Calculated properties

1. tantalum(III) nitride (space group I4₁md), (110) face, d_slab = 17.4 Å: HSE surface energy 3.29 J/m2
2. Co₅Ir (space group P6̄2m), (101̄0) face, d_slab = 7.5 Å: GGA-PBEsol surface energy 2.87 J/m2
3. Ir₅MoV₄ (space group P4/mmm), (101) face, d_slab = 5.4 Å: r²SCAN surface energy 3.01 J/m2
4. Al₃GaBAs₅ (space group R3m), (112̄0) face, d_slab = 3.9 Å: HSEsol (remark: doubtful: it includes the strain energy of another functional's geometry) surface energy 0.58 J/m2
5. ScSbTe (space group I4/mmm), (100) face, d_slab = 6.2 Å: PET-OMAD-S (machine-learned potential) surface energy 0.74 J/m2
6. thallium monobromide (space group P6₃/mmc), (112̄0) face, d_slab = 11.2 Å: WC (remark: doubtful: it includes the strain energy of another functional's geometry) surface energy 0.12 J/m2
7. HgLi₂HF₆ (space group C2/m), (100) face, d_slab = 11.2 Å: r²SCAN+SOC (remark: doubtful: it includes the strain energy of another functional's geometry) surface energy 0.27 J/m2
8. AgNbZr₂ (space group P4/mmm), (110) face, d_slab = 9.6 Å: DFT-LDA (remark: doubtful: it includes the strain energy of another functional's geometry) surface energy 2.01 J/m2
9. TiIrZnGa (space group F-43m), (110) surface, 8.6 Å film: r²SCAN+SOC (remark: doubtful: it includes the strain energy of another functional's geometry) surface energy 1.64 J/m2
10. Hf2TiO6 (space group P42/mnm), (001) surface, 18.7 Å film: MACE-MPA-0 (machine-learned potential) surface energy 1.93 J/m2
11. MgHfZrZn (space group P4mm), (110) surface, 8.7 Å film: HSE (remark: doubtful: it includes the strain energy of another functional's geometry) surface energy 1.51 J/m2
12. Bi₄Sn₂In₅ (space group P2/m), (001) face, d_slab = 11.0 Å: GGA-PBEsol surface energy 0.38 J/m2
13. ZnCuAuRh (space group F4̄3m), (110) face, d_slab = 8.5 Å: r²SCAN+D3(BJ)+SOC surface energy 1.99 J/m2
14. TcCoSr₂O₆ (space group I4/m), (100) face, d_slab = 8.2 Å: GGA-PBEsol (remark: not the ground state) surface energy 1.00 J/m2
15. Ni₃Fe₂Mn (space group Amm2), (010) face, d_slab = 5.2 Å: HISS (remark: doubtful: it includes the strain energy of another functional's geometry) surface energy 1.23 J/m2
16. In₂AgAsSe₂ (space group I4̄m2), (100) face, d_slab = 8.5 Å: PET-OMAD-S (machine-learned potential) surface energy 0.40 J/m2
17. AlNb₂Ta (space group P4/mmm), (110) face, d_slab = 4.8 Å: optPBE-vdW (remark: doubtful: it includes the strain energy of another functional's geometry) surface energy 2.10 J/m2
18. Sc3AgIn2 (space group P4/mmm), (110) surface, 7.1 Å film: HSE (remark: doubtful: it includes the strain energy of another functional's geometry) surface energy 1.13 J/m2
19. IrSb (space group P6₃/mmc), (112̄0) face, d_slab = 12.0 Å: optPBE-vdW (remark: doubtful: it includes the strain energy of another functional's geometry) surface energy 1.08 J/m2
20. SnRh₃ (space group P6₃/mmc), (101̄0) face, d_slab = 4.8 Å: DFT-LDA (remark: doubtful: it includes the strain energy of another functional's geometry) surface energy 1.79 J/m2
21. Pd₃RhAs₈ (space group R3̄), (0001) face, d_slab = 3.5 Å: SevenNet-0 (machine-learned potential) surface energy 0.59 J/m2
22. Sn₃TiSr (space group P6₃/mmc), (112̄0) face, d_slab = 13.8 Å: HISS (remark: doubtful: it includes the strain energy of another functional's geometry) surface energy 1.07 J/m2
23. AgRbI₂ (space group I4̄m2), (100) face, d_slab = 9.0 Å: DFT-LDA (remark: doubtful: it includes the strain energy of another functional's geometry) surface energy 0.22 J/m2
24. calcium fluorotitanate (space group C2/m), (100) face, d_slab = 8.2 Å: HSEsol (remark: doubtful: it includes the strain energy of another functional's geometry) surface energy 0.29 J/m2